LaNiF5 [C2/c] was studied in r2SCAN+U, where its shortest Ni–F bond length equals 1.96 Å and its shortest La–F bond length equals 2.28 Å.

Within r²SCAN, RbCrIO6 [C2] is found to have an E(VB) − E(VB−1) in the spin channel of the valence-band maximum of 0.23 eV.

AuTeO4 [Cmmm] was studied in r2SCAN+rVV10, where its Au 5d orbital occupancy per atom equals 9.0, its gold 5d band centre (filled states only, Fermi level at zero) equals -3.82 eV, its Te 5s orbital occupancy per atom equals 1.0, its tellurium 5s band centre (filled states only, Fermi level at zero) equals -11.43 eV, its Te 5p orbital occupancy per atom equals 1.4 and its tellurium 5p band centre (filled states only, Fermi level at zero) equals -7.34 eV.

Bi2NiRuO6 [P21/c] was studied in r2SCAN+U, where its electron band mass equals 9.50 mₑ.

Within r²SCAN, Sc6PtGa5 [Cmmm] is found to have a Sc 3d projected DOS at the Fermi level (states/eV per Sc atom) of 0.60, a Pt 5d projected DOS at the Fermi level (states/eV per Pt atom) of 0.61, a Ga 4s projected DOS at the Fermi level (states/eV per Ga atom) of 0.049 and a Ga 4p projected DOS at the Fermi level (states/eV per Ga atom) of 0.21.

Tl2Cu3RuF12 [C2/m] was studied in HSE, where its calculated E_gap equals 2.48 eV.

Within r²SCAN, Ba5AgAu2 [I4/mcm] is found to have a bulk elastic modulus of 20 GPa.

Within r²SCAN, Nb2MoIr [P4/mmm] is found to have a CIE 1976 lightness of 84, a CIELAB a* (+ red, − green) of 2, a b* (CIELAB color) of 5 and a colour coordinate C* (CIELAB) of 6.